Calculated properties

PBE0-D3(BJ)//ωB97X-D3(BJ) predicts that the gas-phase dissociative electron attachment e⁻ + Fe(C2Me2)(CO)3 → Fe(C2Me2)(CO)2⁻ + CO (C2Me2: 2-butyne) (remark: not checked against measurements; the double hybrid and the other functionals disagree) has a thermochemical onset at 0 K of -0.16 eV.
r²SCAN+rVV10//rev-vdW-DF2 gives the surface reaction HCOO_ads → CO2_ads + H_ads on single-crystal Mo(321) (remark: not checked against measurements) a reaction energy for separately adsorbed reactants and products of -0.53 eV.
HSE06 on r²SCAN geometries predicts that an O atom (bonded to 3 Ga; 2.86 Å from the defect) (the lower in coupling of 2 such) at interstitial H (charge +1; as a hydroxyl; nearest metals Ga at 2.4 Å, Ga at 2.6 Å, Ga at 2.6 Å, Ga at 2.8 Å and Ga at 3.4 Å) in amorphous oxide of Ga and Zn in the atomic ratio 5:1 (remark: such values missed their lab check; a learned potential made the glass; includes a lasting rearrangement of the glass) has a ¹⁷O quadrupole coupling C_Q (eQV_zz/h) of 4.65 MHz.
PBEsol (partly with r²SCAN force constants) + T-matrix and Boltzmann transport predicts that Ti on Al's site in zinc-blende AlP [F-43m] (charge +1, no free-carrier scattering) (remark: the same calculation in r2SCAN missed its lab check on dopants that give free carriers; the defect's scattering is probably a little low) has a κ_ph (T = 300 K, n_def = 1 × 10¹⁷ cm⁻³) of 82.6 W/(m K), a κ_ph (T = 300 K, n_def = 1 × 10¹⁸ cm⁻³) of 81.7 W/(m K), a κ_ph (T = 300 K, n_def = 1 × 10¹⁹ cm⁻³) of 74.6 W/(m K), a κ_L at 300 K with 1 × 10²⁰ defects/cm³ of 47.7 W/(m K) and a lattice thermal conductivity κ_L (300 K, 1e21 defects/cm³) of 19.4 W/(m K).
HSE06 ΔSCF predicts that a Si atom (bonded to 3 O at 1.62 Å and 1 Si at 2.44 Å; 1.1 Å from the defect's centre; 2.3 Å into the amorphous SiO2 from the interface) at an O vacancy (charge 0; 1.4 Å into the amorphous SiO2 from the interface) in a stack of SiO2 film on the Si(001) substrate in model 2 (remark: atoms' shifts narrowly missed their lab check; one small model of the interface; the frozen core made Si's shifts 12% too large in test molecules; includes this model's interface dipole) has a BE(Si 2p) − mean BE(Si 2p inside defect-free Si) of 2.96 eV.
TASK on r²SCAN geometries predicts that Si3Ge (P-4m2) doped with antimony to 3.8×10²⁰ cm⁻³ (3.12% of the germanium sites) (ordered alloy, periodic array of neutral dopants, at the undoped r2SCAN lattice, no spin-orbit coupling) (remark: the same calculation in HSE06 missed its lab check) has a theoretical band-gap change ΔE_g for jellium electron doping of the pure host to the same carrier concentration of -0.014 eV.
r²SCAN-D4//ωB97X-D3(BJ) predicts that the ionizing collision of an electron with a free GeH(OH) molecule producing Ge(OH) + H⁺ + 2e (remark: not checked against measurements) has a thermochemical onset at 0 K of 16.41 eV.
a collision-limit estimate on CCSD(T)//PBE0-D3(BJ) gives the gas-phase reaction Si(OMe)3(SMe) → Si(OMe)3 + SMe (remark: not checked against measurements) a log₁₀ of the upper-bound high-pressure-limit rate coefficient in s⁻¹ at 200 °C of -24.1, a log₁₀ of the upper-bound high-pressure-limit rate coefficient in s⁻¹ at 300 °C of -16.6 and a log₁₀ of the upper-bound high-pressure-limit rate coefficient in s⁻¹ at 400 °C of -11.3.
r²SCAN with HSE06 band edges predicts that a Sc-for-Hf substitution (ScHf) in hafnia (HfO2) [P4_2/nmc] (remark: this method missed its lab check) has an upper limit of the stable charge-state range of 1 e and a lowest charge state that is stable of -1 e.
one-shot HSE06 on r²SCAN+rVV10 orbitals and geometries predicts that a slab model of the orthorhombic Pca21 ZrO2 (011) surface (free-standing, 8 cation layers) (polar axis c, with 2 H2O taken up on each face per 38 Å² cell) (remark: not checked against measurements; includes the effect of the field from its faces' net charge; it may have no barrier to the lower form; only metastable) has a slab energy in excess of the bulk crystal and free H2O at 0 K, divided by the total area of both surfaces of 0.336 J m-2 and a relative energy ΔE taking the bulk m-phase (P21/c) and isolated H2O at 0 K as zero of 161.5 meV per cation.
r²SCAN-D4//ωB97X-D3(BJ) gives gaseous Ge(allyl)2 (name: bis(allyl)germanium) (remark: not checked against measurements) a vertical IP of 7.68 eV, an IE_ad of 7.23 eV, an AEA (anion rearranges) of 0.59 eV and a vertical detachment energy of the rearranged negative ion of 1.29 eV.
HSE06 on r²SCAN geometries predicts that a Ga atom (neighbours O at 1.82, 1.83 and 1.84 Å; nearest metal Zn at 2.82 Å; 1.81 Å from the defect) with the most spin in its sphere at an O vacancy holding one H (charge 0; as H on metal; the missing O was bonded to 1 Ga and 3 Zn; nearest metals Zn at 1.8 Å, Ga at 1.8 Å, Zn at 2.9 Å, Zn at 3.4 Å and Zn at 3.4 Å) in amorphous oxide with a metal composition of In:Ga:Zn = 1:1:2 (remark: not checked against measurements; a learned potential made the glass; this method's Ga and In couplings were 30 to 70% too small in two measured radicals; the isotropic part lacks core polarization; this form is never the stable one in HSE06) has a ⁶⁹Ga isotropic hyperfine coupling constant of 981 MHz, a principal value of A(⁶⁹Ga) with the smallest magnitude of 919 MHz, an intermediate-magnitude principal value of the ⁶⁹Ga hyperfine tensor of 922 MHz and a ⁶⁹Ga HFC tensor principal value of greatest magnitude of 1103 MHz.
r²SCAN+rVV10 predicts that atomic N adsorbed on Si(100)-(2×1), with one H on each dimer atom (coverage 0.85 per nm²) (remark: the gap nearly closes, so it's sensitive to the cell and method; a bond of the surface opens) has a shortest N(adsorbate)-Si(surface) bond length of 1.68 Å.
HSE06 hybrid DFT gives a Ga vacancy next to a F-for-N substitution (VGa–FN) in gallium nitride (GaN) (net spin 1 μB at charge +2 and 2 μB at charge +1) (remark: the spin is unsure; may be a broken-symmetry spin state; other motions may carry the capture; such barriers missed their lab check, and real ones can be far lower) a ΔE_b for e⁻ capture (Marcus), initial charge state +2 of 2.20 eV.
r2SCAN meta-GGA predicts that an O atom (bonded to 2 In and 1 Ga; 3.48 Å from the defect) at an O vacancy holding one H (charge -1; as H on metal; the missing O was bonded to 2 In and 1 Ga; nearest metals Ga at 1.8 Å, In at 2.2 Å, In at 2.4 Å, Ga at 3.4 Å and Zn at 3.5 Å) in amorphous oxide with a metal composition of In:Ga:Zn = 3:1:2 (remark: not checked against measurements; a learned potential made the glass; it may ionize in a larger cell; metals trap two of the electrons, and in HSE06 such forms are almost never as stable as charge +1; without the cell's charged background, about 0.2 eV higher per unit of positive charge; with the core hole its sign may differ) has a ΔE_B(O 1s, initial state) with respect to the pristine-film O average of -0.22 eV and an initial-state contribution to the O 1s binding energy shift, referenced to the same atom with no defect present of -0.10 eV.
RPBE on rescaled r²SCAN geometries gives the bound H–vacancy pair, with the vacancy on the Ni site, in trinickel aluminide (Ni3Al) [Pm-3m] (H next to 5 Ni, including the vacancy's formation, H taken from H2 gas, removed Ni referred to the pure element) (remark: not checked against measurements; run without spin, though r2SCAN would give the crystal moments) a dissolution energy neglecting zero-point vibrations of 1.01 eV and an energy of solution corrected for zero-point vibrations using r2SCAN frequencies of 1.03 eV.
r²SCAN+rVV10 predicts that a surface Ga atom (bonded to 3 O, and to F of the adsorbate; 1.4 Å below the adsorbate-free surface's top heavy atom) beside intact adsorbed BF3 on amorphous InGaZnO4 surface at a coverage of 6.9 OH per nm² (coverage 0.86 per nm²) (remark: one small patch, and a learned potential made the glass; the surface is metastable, as it has a lower form; partly dissociated, with a bond stretched by over 18%; a bond of the surface opens) has a minimum Ga–O bond length of 1.80 Å, a Ga-O bond length (max) of 1.86 Å and a Ga–F(ads) bond length of 1.90 Å.
r²SCAN+rVV10 predicts that the reaction Cl* + H* → HCl(g) (recombinative desorption) at the two atoms of one dimer (Si-Cl and Sn-H) on Si(001)-(2×1) with all other surface sites capped by H (2.36 nm² cell) has a ZPVE correction to the activation barrier of -0.05 eV and a change in the reaction energy on including ZPE, with the products fully separated of -0.05 eV.
RPBE//r²SCAN+rVV10 gives the reaction SiH2Cl2(g) → SiHCl2* + H* (dissociative adsorption) at the two atoms of one dimer (bare Si and bare Si) on clean Si(001)-(2×1) with a single substitutional Ga in the top layer, at the nearest equivalent site not directly bonded to the reaction site (2.36 nm² cell) (remark: not checked against measurements) a precursor-state adsorption energy before reaction (negative = bound) of 0.17 eV and a product energy referenced to the separated reactants of -1.66 eV.
rev-vdW-DF2 predicts that one Mn atom on free-standing monolayer 1H-NbS2 with one S vacancy in the upper face (where it lands from below) (remark: the same calculation in r2SCAN+rVV10 missed its lab check) has a h above the central plane of the sheet of -2.11 Å.
r²SCAN + a Boltzmann size-effect model predicts that Os [P63/mmc] ((10-11) top surface, current in that plane and perpendicular to [-12-10], single crystal with fully diffuse surfaces) has a ρ_film (5 nm, 295 K) of 12.3 μΩ cm, a ρ_film (10 nm, 295 K) of 9.22 μΩ cm and a ρ_film (20 nm, 295 K) of 7.68 μΩ cm.
rev-vdW-DF2//r²SCAN+rVV10 predicts that the etch step (*O)3Si(CH3) + H2O(g) → (*O)3Si(OH) + CH4(g) (H2O replacing CH3) on amorphous SiO2 with 4.1 × 10¹⁴ Si-CH3 groups/cm² (at the Si that starts bonded to O at 1.61, O at 1.64, O at 1.66 and C at 1.84 Å, whose 1.84 Å bond breaks, 1.45 nm² cell) (remark: not checked against measurements; one patch of a glass that a learned potential made; one site of one small amorphous model) has an adsorption energy of the pre-reaction complex (negative if exothermic) of -0.38 eV.
DD-PBE0 on HSE06 geometries predicts that an interstitial O atom next to a C-for-N substitution (O(i)–C(N)) in beta-silicon nitride (charge 0, spin 1/2, on the N site with 3 Si at a mean 1.74 Å, about Cs symmetry, nucleus: N with 3 Si at 1.72 to 1.75 Å, 2.61 Å from the atom with the most spin, mean of 2 alike) has an a_iso(¹⁴N) of -0.83 MHz, a nitrogen-14 anisotropic hyperfine parameter (A∥ − a)/2 of 0.43 MHz, a ¹⁴N nuclear quadrupole coupling constant of -2.54 MHz and an atomic spin population (Voronoi partitioning) of 0.005 electrons.
ωB97M-V/SMD//B3LYP-D4 gives the aqueous oxidation of the Si-Si bond of SiH-Si at a corner of a ten-atom cage cut from silicon and capped with H, as on a (111) face (a cluster model of silicon) by HO2⁻ (3 further explicit waters, etchant at 1 mol/L, multistep oxidation) (remark: this method missed its lab check) a ΔG(separated reactants → reactant complex) at 25 °C of 25.7 kJ/mol, a first transition-state free energy referenced to the reactants at infinite separation (silicon–oxygen bond formation, 25 °C) of 34.3 kJ/mol, a ΔG of the pre-cleavage intermediate measured from the separated reactants at 25 °C of 13.0 kJ/mol, a Gibbs free energy of TS2 (Si–O bond formation, Si–Si and O–O bond cleavage) relative to the separated reactants at 25 °C of 45.3 kJ/mol and a Gibbs free energy of the product complex relative to the separated reactants at 25 °C of -459.8 kJ/mol.
B3LYP-D4/C-PCM predicts that the second transition state in the aqueous cleavage of the B-N bond of B(OH)2-NHB(NH2)2 (a cluster model of boron nitride) by H3PO4 (3 further explicit waters, etchant at 1 mol/L, associative path; at this point: H transfer) has a distance between the central B and the leaving N of 1.581 Å and a magnitude of the imaginary vibrational frequency of 906 cm⁻¹.
RPBE//rev-vdW-DF2 predicts that Co(0001) with adsorbed ZnCl2 (remark: the same calculation in rev-vdW-DF2 missed its lab check on binding energies; some starts fell apart, so it may be short-lived) has a Gibbs adsorption energy within the harmonic approximation at 200 °C and 10 Pa of 0.60 eV, a Gibbs adsorption energy within the harmonic approximation at 300 °C and 10 Pa of 0.82 eV and a Gibbs adsorption energy within the harmonic approximation at 400 °C and 10 Pa of 1.04 eV.
rev-vdW-DF2 predicts that zinc oxide (ZnO) (remark: not checked against measurements; has imaginary modes) has an E_f of -1.5 eV per atom. In the lab, ZnO (P63mc) shows a formation enthalpy of -83.2 kcal/mol (wurtzite).
PBE0-D3(BJ) predicts that the gas-phase reaction GaCl2(OMe) → GaHCl2 + HCHO has a transition-state imaginary wavenumber (magnitude) of 439 cm⁻¹, a breaking C-H bond length in the transition state of 1.781 Å, a breaking Ga-O bond length in the transition state of 2.019 Å and a length of the incipient Ga-H bond at the first-order saddle point of 1.636 Å.
scalar-relativistic r²SCAN gives the Ne + Se system (two neutral atoms in free space) (lowest electronic state found, classical scattering by the repulsive part of the potential, Ne striking Se at rest, by laboratory energy) (remark: not checked against measurements) a nuclear stopping cross-section S_n(E) at E = 126 eV of 112 eV Å², a nuclear stopping cross-section S_n(E) at E = 377 eV of 204 eV Å², a nuclear stopping cross-section S_n(E) at E = 1256 eV of 329 eV Å² and a nuclear stopping cross-section S_n(E) at E = 3767 eV of 446 eV Å².
RPBE on r²SCAN geometries gives vacancy-mediated Si diffusion in diniobium nitride (Nb2N) [P-31m] (on Nb's site, paired with a vacancy of Nb) (remark: not checked against measurements) a vacancy–solute binding energy, positive for attraction of 0.83 eV.
r²SCAN-D4//ωB97X-D3(BJ) predicts that gaseous As(vinyl) (name: vinylarsenic) (remark: the singlet is spin-contaminated, so the true gap is probably about twice this) has a singlet–triplet splitting ΔE_ST (singlet minus triplet, no ZPE) of 0.27 eV.
DFT-LDA gives Mn at the Σ3 (111)[1-10] symmetric tilt grain boundary (coherent twin) in fcc Cu (substituting for Cu, 3.01 solute atoms per nm²) (remark: the solute's site lies off the boundary plane) a magnetic moment of the Mn impurity of 3.35 μ_B.